Computed values

Compound  Symmetry  Case  Theory  Remark  Result
γ-Si3N4  -  biaxially strained by +1% in the (001) plane  PBE  -  energy relative to the unstrained cell 2.800 meV/atom; mean in-plane stress, positive in tension 5.419 GPa
VTi2S4Se2  P3m1  -  r2SCAN  doubtful: it includes the strain energy of another functional's geometry  energy of formation -1.23 eV/atom